Compound, Symmetry, Method, Bulk modulus B [GPa]
In₃P₂Sb, "I4̄m2, no. 119", PET-OMAD-S (machine-learned potential), 54
LiSc₂TaO₆, "P2₁/c, no. 14", DFT (PBEsol), 113
Ca₂Pd₃Si, "R3̄m, no. 166", SevenNet-0 (machine-learned potential), 94
WIn₂AsO₈, "Cmmm, no. 65", PET-MAD-S 1.6 (machine-learned potential), 137
SrMg4O5, C2/m, DFT (PBEsol), 101
AuCuGa2O4, P-6m2, HSE06 hybrid DFT, 174
MoPd3Zn2, P4/mmm, MACE-MPA-0 (machine-learned potential), 167
CsKAg₂O₄, "C2, no. 5", HISS+SOC, 21